Simulation summary

crystal; space group; case; functional; result
demicheleite-(I) (bismuth sulfoiodide); Pnma; -; r2SCAN+rVV10; "wavenumber of the lowest optical phonon at the Γ point 27 cm-1; highest optical phonon frequency for q → 0 including the nonanalytic term 299 cm-1; mean infrared-active phonon frequency 49 cm-1"
CdGaAsS; R3m; -; DFT (r2SCAN); theoretical Kane energy at the minimum direct band gap 9.90 eV
In3Sn4P3S4; P1; -; hybrid DFT (HSE06); theoretical electronic band gap 1.33 eV
K6CdTe4; P63mc; -; r2SCAN+rVV10; volume per atom 39.3 Å^3/atom
CaPb2PdO6; Cmmm; -; r2SCAN, for the best-conducting or the mean polarisation; threshold energy for interband transitions to give ε″ = 1 (most conductive or averaged polarisation) 0.83 eV
TlLaSe4; P4/n; -; DFT (r2SCAN); "calculated density 6.29 g/cm3; energy relative to the most stable decomposition products 16 meV atom⁻¹; cohesive energy 3.81 eV per atom"
Ba2SrHg2; P4/mbm; -; DFT (r2SCAN); "largest atom-resolved magnetic moment 0.11 μB; μ_0M_s 0.04 T; magnitude of the spin polarization at the Fermi level 12 %"
Mg2RuRh; Fm-3m; -; DFT-PBEsol; magnetic moment 0.00 μB/atom
NaCaSb; P4/nmm; -; DFT (r2SCAN); "calculated density 3.49 g/cm3; cohesive energy 2.85 eV per atom"
Rb2NaP; Cmcm; element: Na; PBEsol, harmonic; "lowest optical phonon frequency at Γ (PBEsol, negative if imaginary) 48 cm-1; PBEsol maximum zone-center phonon frequency without the nonanalytic term 281 cm-1; min ωph(q) over cell-doubling q (PBEsol, < 0 if imaginary) 25 cm-1; GGA-PBEsol frequency of the leading phonon instability (negative, 0 if absent) 0 cm-1; maximum phonon frequency (PBEsol) 288 cm-1; average phonon wavenumber in GGA-PBEsol 101 cm-1"
CeNCl; P4/nmm; -; r2SCAN+rVV10; theoretical electronic band gap 1.53 eV
In3NbS2; P-3m1; -; optB86b-vdW; magnetic moment 0.00 μB/atom